{"compound": "ordered Si0.5Ge0.5", "space_group": "F-43m", "system": "struck Si lattice atom, one simulation of a primary knock-on atom with 4 bonds to germanium, 0 K cell of 144 atoms, launched with 15.7 eV roughly 3° off [111] and 3° from head-on toward a bonded neighbor, launch line passing 0.1 Å from the germanium atom 2.4 Å ahead", "method": "PBEsol on r²SCAN geometries", "remark": "not checked against measurements", "E_stored (relaxed defect configuration) [eV]": 5.37}
{"compound": "amorphous InGaZnO4 of low density (4.75 g/cm³)", "system": "O atom (bonded to 1 In, 1 Ga and 2 Zn; 3.39 Å from the defect) at an O vacancy holding two H (charge 0; as two H on metals; the missing O was bonded to 1 Ga and 2 Zn; nearest metals Ga at 1.8 Å, Zn at 2.0 Å, Zn at 2.8 Å, In at 2.9 Å and Ga at 3.7 Å)", "method": "HSE06 on r²SCAN geometries", "remark": "such values missed their lab check; a learned potential made the glass", "C_Q(¹⁷O) [MHz]": 2.93}
{"compound": "SrTiO3 (perovskite, 4 f.u.) with 1 Sc-for-Ti and 1 Ta-for-Ti substitutions", "system": "most stable configuration found, fully relaxed, P1 symmetry, pseudocubic a ≤ b ≤ c", "method": "LDA", "remark": "not checked against measurements; functionals disagree on how polar it is; omits the quantum motion that keeps real SrTiO3 non-polar; includes local shifts around the defects", "mean Ti polar displacement along the a axis [Å]": 0.036, "average polar shift of Ti in the b direction [Å]": 0.030, "avg. Ti polar shift ∥ c [Å]": 0.002}
{"compound": "β-Ga2O3", "space_group": "C2/m", "system": "scandium substitutional on gallium, octahedral Ga position, charge q = 0, isotropic average", "method": "HSE06 (partly with r²SCAN force constants) + T-matrix and Boltzmann transport", "remark": "the same calculation in r2SCAN missed its lab check", "number density of defects degrading the 300 K lattice thermal conductivity by 10% [cm⁻³]": 4.6e+20}
{"compound": "5-layer stack of WS2 in AbA BcB CaC BcB CbC stacking", "system": "sites labeled bottom to top, uppercase for anions and lowercase for cations", "method": "HSE06 on r²SCAN+rVV10 geometries", "remark": "not checked against measurements", "vacuum-aligned CBM at K (top-side vacuum reference) [eV]": -3.848, "CBM weight on layer 1 from the bottom [%]": 100, "CBM weight on layer 2 from the bottom [%]": 0.00, "CBM weight on layer 3 from the bottom [%]": 0.00, "CBM weight on layer 4 from the bottom [%]": 0.00, "CBM weight on layer 5 from the bottom [%]": 0.00}
{"compound": "HCl-modified H-Si(111) (originally one H on each top Si, 5.2 HCl/nm² added)", "system": "recoil ejection of Cl from the surface, T = 0 K, cell area A = 1.15 nm², outward recoil ⊥ surface, outermost Cl bound to 1 surface Si", "method": "r²SCAN molecular dynamics", "remark": "not checked against measurements", "estimated outward kinetic energy E_k retained by the chlorine atom after ejection by a recoil of 6.204 eV [eV]": 0.54, "estimated outward kinetic energy E_k retained by the chlorine atom after ejection by a recoil of 6.545 eV [eV]": 1.03}
{"compound": "CsCl-type NiAl(110) / one sheet of h-BN / CsCl-type NiAl(110) junction", "system": "layers listed bottom up, coincidence at 9:20:9 surface cells, strain ≤ 1.6%, successive twists 14° then 14° between close-packed directions, zigzag direction for the 2D sheet", "method": "rev-vdW-DF2", "remark": "the same calculation in r2SCAN missed its lab check; an idealized interface; a lower structure may exist", "work of adhesion (between the h-BN and the upper NiAl) [J/m²]": 0.34}
{"compound": "anatase TiO2 with 2 Ga for Ti and 1 Mo for Ti in 16 formula units", "system": "lowest arrangement found, stress-free, space group P-4m2, the ideal anatase cell's axes a ≤ b, single domain at 0 K and fixed strain", "method": "PBEsol", "remark": "the same calculation in r2SCAN+rVV10 missed its lab check", "secant permittivity along b between ±1 MV/cm": 50.9, "field-induced polarization along b at 1 MV/cm [μC cm⁻²]": 4.42, "ESD at 1 MV/cm along b [J/cm³]": 2.19}
{"compound": "O_i defect in amorphous In-Ga-Zn oxide, cation ratio In:Ga:Zn = 1:2:1", "system": "at a site where it rests at charge 0 as a peroxide ion, with O bonded to In at 2.14 Å, In at 2.20 Å, and O bonded to Zn at 2.01 Å, Zn at 2.21 Å, In at 2.25 Å, Fermi level at the conduction band minimum, against ½O2", "method": "DD-PBE0", "remark": "a learned potential made the glass; not checked against measurements, and a related check on crystals missed; one site in one model", "energy of formation for charge state 0 [eV]": 0.63, "energy of formation for charge state -2 [eV]": -1.89}
{"compound": "Te-substituted ZrO2 (monoclinic, P21/c) with a Te cation fraction of 12.5%", "system": "zero pressure, one Zr28Te4O64 SQS", "method": "r2SCAN", "remark": "not checked against measurements", "energy difference from the polar Pca2_1 phase, E − E(Pca2_1) [meV per formula unit]": -48.6}
{"compound": "adsorbed C2H6 on bare Cu(111)", "system": "coverage 1.14 × 10¹⁴ cm⁻², molecular state", "method": "r²SCAN+rVV10", "q_ads (Bader, net) [e]": -0.03, "ΔΦ [eV]": -0.31}
{"compound": "SiH2Br* dissociation to SiH2* + Br* over Si-terminated TiSi(210) (lattice constants b < c < a)", "method": "rev-vdW-DF2", "d(Si–Br) at the transition state for the bond being cleaved [Å]": 2.74, "absolute value of the transition-state imaginary frequency, frozen slab [1/cm]": 57, "net Bader charge on the adsorbate in the activated complex [e]": -0.71, "ZPE correction to the forward barrier [eV]": -0.01}
{"compound": "two-atom system of uncharged Li and Fe in free space", "system": "lowest electronic state found, unrestricted calculation", "method": "scalar-relativistic r²SCAN", "N↑ − N↓ at 0.07 Å separation": 1, "N↑ − N↓ at 0.1 Å separation": 1, "N↑ − N↓ at 0.125 Å separation": 1, "N↑ − N↓ at 0.15 Å separation": 1, "N↑ − N↓ at 0.2 Å separation": 1, "N↑ − N↓ at 0.25 Å separation": 1}
{"compound": "amorphous In-Ga-Zn-O (In:Ga:Zn = 2:1:2)", "system": "O atom (bonded to 2 In and 2 Zn; 3.71 Å from the defect) at interstitial H (charge +1; as a hydroxyl; nearest metals Ga at 2.3 Å, Ga at 2.5 Å, Zn at 2.7 Å, Ga at 3.3 Å and In at 3.3 Å)", "method": "LAK on r²SCAN geometries", "remark": "such values missed their lab check; a learned potential made the glass; includes a lasting rearrangement of the glass", "C_Q(¹⁷O) [MHz]": -1.61}
{"compound": "the first intermediate in the aqueous cleavage of the Si-O bond of Si(OPO(OH)2)(OSiH3)2-OSiH3 (a cluster model of SiO2) by acid hydrolysis with H3O⁺", "system": "3 further explicit waters, etchant at 1 mol/L, associative path; at this point: adduct", "method": "B3LYP-D4/C-PCM", "internuclear distance of the scissile Si–O bond to the leaving group [Å]": 1.653}
{"compound": "gaseous (2,4-dimethylpentadienyl)(ethylcyclopentadienyl)ruthenium (Ru(EtCp)(dmpd))", "system": "Ru atom (bonded to 10 C), isolated-molecule calculation", "method": "HSE06 ΔSCF on r²SCAN+rVV10 geometries", "remark": "its lab check passed, but lacked some of these elements; its calibration, in a metal, may not carry over; less sure for a transition metal in a compound", "vacuum-referenced Ru 3d5/2 core-level binding energy calibrated against one experimental peak [eV]": 285.62}
{"compound": "dissociation of cyclic CH(SiI3)CHCHCHCH* into (Cp)* + SiI3* on Si-terminated NbSi2(10-12)", "method": "optB88-vdW//rev-vdW-DF2", "remark": "not checked against measurements", "surface reaction energy ΔE, each adsorbate in its own cell [eV]": -0.72}
{"compound": "hydroxylated (101) surface of α-cristobalite SiO2, 4.9 OH nm⁻², all single silanols", "system": "reaction O-SiMe3* + H → O-SiMe2* + CH4 (ligand's removal by a hydrogen atom; following O-H* + SiMe3(NMe2) → O-SiMe3* + HNMe2; the grafted Si is bonded to one O of the surface), cell cross-section 1.63 nm² parallel to the surface", "method": "transition-state theory on ωB97M-V//r²SCAN+rVV10 with a CCSD(T) cluster correction", "remark": "not checked against measurements; a lower path may exist", "log₁₀ of the rate of crossing the barrier from the gas, per free site, in s⁻¹, at p = 1 Torr and T = 100 °C": -13.5, "log₁₀ of the rate of crossing the barrier from the gas, per free site, in s⁻¹, at p = 1 Torr and T = 200 °C": -9.6, "log₁₀ of the rate of crossing the barrier from the gas, per free site, in s⁻¹, at p = 1 Torr and T = 300 °C": -7.2, "log₁₀ of the rate of crossing the barrier from the gas, per free site, in s⁻¹, at p = 1 Torr and T = 400 °C": -5.4}
{"compound": "Fe(CO) → Fe + CO (gas phase)", "method": "r²SCAN-D4//ωB97X-D3(BJ)", "remark": "not checked against measurements; a ground state's spin is unsure; the neutral has a lower form", "energy required to break the bond at T = 0 K [eV]": 1.16}
{"compound": "isolated Mo adatom on Ta(110) with 25% Pt in the top layer", "method": "transition-state theory on RPBE with r²SCAN+rVV10's prefactor", "remark": "not checked against measurements; the added element's arrangement is assumed; the prefactor is assumed, and may be tenfold off", "k_ex per path, adatom ↔ surface atom (T = 25 °C) [s⁻¹]": 9.6e-07, "k_ex per path, adatom ↔ surface atom (T = 100 °C) [s⁻¹]": 0.0059, "k_ex per path, adatom ↔ surface atom (T = 250 °C) [s⁻¹]": 130, "k_ex per path, adatom ↔ surface atom (T = 400 °C) [s⁻¹]": 31000}
{"compound": "zinc-blende SiC", "system": "vacancy on the silicon sublattice paired with hydrogen in an interstitial position, 3C polytype, charge 0, spin 3/2, about C3v symmetry, nucleus: Si with 4 C at 1.85 to 1.89 Å, 1.85 Å from the atom with the most spin, mean of 6 alike", "method": "r²SCAN on HSE06 geometries", "remark": "a state with opposed spins is lower; not HSE06's ground state", "∫(ρ↑ − ρ↓) dV over the atom's Voronoi cell [electrons]": 0.006}
{"compound": "the reaction SiHF3* → SiHF2* + F* on Si-terminated IrSi(011) (axes b < a < c)", "method": "optB88-vdW//rev-vdW-DF2", "remark": "not checked against measurements", "surface reaction energy ΔE, each adsorbate in its own cell [eV]": -1.29}
{"compound": "GaAs(110)-supported Au_6 cluster (bare support)", "system": "putative global minimum, unreacted with the surface", "method": "r²SCAN+rVV10", "remark": "this method missed its lab check; the flat form isn't level", "average adatom–adatom binding energy per atom of the cluster, isolated-adatom reference (positive = attractive) [eV]": 0.67, "energy per atom above the bulk-metal reference [eV]": 0.68, "per-atom atomisation energy of the adsorbed cluster into gas-phase atoms, leaving the clean slab [eV]": 3.14, "energy cost of dividing into two surface-bound clusters with 4 and 2 atoms [eV]": 0.70, "energy cost of dividing into two surface-bound clusters with 3 and 3 atoms [eV]": 0.55}
{"compound": "Ag1 Pt5 Si1", "space_group": "P4/mmm", "system": "(111) single crystal, in-plane transport perpendicular to [1-10], fully diffuse surface scattering (p = 0)", "method": "r²SCAN + a Boltzmann size-effect model", "remark": "not checked against measurements; its bulk resistivity comes from a calculation that missed its lab check", "resistivity of a 5 nm wide square wire at 295 K [micro-ohm cm]": 31.3, "resistivity of a 10 nm wide square wire at 295 K [micro-ohm cm]": 23.1, "resistivity of a 20 nm wide square wire at 295 K [micro-ohm cm]": 18.8}
{"compound": "polar Pca2₁ phase of ZrO2 with 12.5 cat.% Y and compensating vacancies on 3.12% of O sites", "system": "zero pressure, one Zr28Y4O62 SQS", "method": "r²SCAN+rVV10", "remark": "a more distorted form of the stress-free polar phase is lower", "mean Bader net atomic charge on yttrium [e]": 2.26, "mean Bader net atomic charge on zirconium [e]": 2.68, "mean Bader net atomic charge on oxygen [e]": -1.36}
{"compound": "reaction RhI(CO)2⁺(g) → Rh(CO)2(g) + I⁺(g)", "method": "ωB97M-V//ωB97X-D3(BJ)", "remark": "not checked against measurements; includes a large, rough spin-orbit shift", "ΔE_diss(0 K) [eV]": 4.12}
{"compound": "amorphous Si3N4 bearing 4.3 NH2 groups and 4.3 NH groups per square nanometer", "system": "surface N atom (bonded to 2 H and 2 Si; donating an H bond to O; 1.0 Å below the adsorbate-free surface's top heavy atom) beside reacted hexafluoroacetylacetone (enol) (split into C5HF6O2 (with no bond to the surface) and H (on N)), adsorption density 0.86 nm⁻²", "method": "PBEsol ΔSCF on r²SCAN+rVV10 geometries", "remark": "its lab check passed, but had no case like this; one small patch, and a learned potential made the glass; the surface is metastable, as it has a lower form; other products may be lower", "nitrogen 1s ionisation energy referred to the adsorbate-free surface's vacuum level after calibration against a single measured line [eV]": 403.25, "nitrogen 1s core-electron binding energy shift (ΔCEBE) from the same level in the substrate [eV]": 2.08}
{"compound": "adsorbate-free Ir (111) facet", "system": "surface Ir atom (bonded to H and 9 Ir; level with the adsorbate-free surface's top heavy atom; one of 2 alike) beside reacted SiH4 (split into SiH (on Ir) and 3 × H (on Ir)), adsorption density 0.98 nm⁻²", "method": "PBEsol ΔSCF on r²SCAN+rVV10 geometries", "remark": "its lab check passed, but had no case like this; other products may be lower", "Ir 4f7/2 XPS peak position on a Fermi-referenced binding-energy scale calibrated with one measured line [eV]": 60.37, "iridium 4f7/2 core-electron binding energy shift (ΔCEBE) from the same level in the substrate [eV]": -0.44}
{"compound": "α-In2Se3-structured Ga2S3 single layer", "system": "at +2% biaxial strain, in a form with sixfold metals and the middle anion moved along a lattice vector, on the polar form's lattice", "method": "LDA", "remark": "not checked against measurements", "energy relative to the polar phase [meV per 5-atom cell]": 107.76}
{"compound": "two-atom system of uncharged Rb and Tl in free space", "system": "lowest electronic state found, unrestricted calculation", "method": "scalar-relativistic MP2", "remark": "unlike r2SCAN's", "N↑ − N↓ at 0.6 Å separation": 2}
{"compound": "bare (110) face of molybdenum", "system": "reaction Mo(CO)6 → Mo(CO)5* + CO* at a full inhibitor layer of methanethiol (bound by MeSH → CH3S* + ½ H2; 7.8 per nm²), less one molecule per cell,, surface cell area 1.54 nm², p = 10 Pa", "method": "transition-state theory on rev-vdW-DF2//r²SCAN+rVV10", "remark": "not checked against measurements; from a constrained structure, not a true saddle; other bonds change too; the inhibitors move aside, over an unknown barrier; with estimated vibrations", "log10 of net reaction events per site per second at 150 °C, disregarding competing reactions": -20.3, "log10 of net reaction events per site per second at 250 °C, disregarding competing reactions": -17.1, "log10 of net reaction events per site per second at 350 °C, disregarding competing reactions": -14.9}
{"compound": "NiAl(110) surface carrying 13.0 adsorbed nitrogen atoms per nm², with no adsorbates beforehand", "system": "simulation cell with a 0.92 nm² cross-section parallel to the surface", "method": "r²SCAN+rVV10", "remark": "a rebuilt layer, which a real surface needn't reach", "average Bader charge before modification on lifted surface Ni bonded to 2 added N [e]": -1.81, "Bader charge after modification (mean), lifted surface Ni bonded to 2 added N [e]": 0.04, "Ni–Al bond length before modification, averaged over the intact back bonds of raised surface Ni bonded to 2 added N [Å]": 2.482, "average post-modification Ni–Al bond distance over the unbroken backbonds of lifted surface Ni coordinated to 2 added N [Å]": 2.707}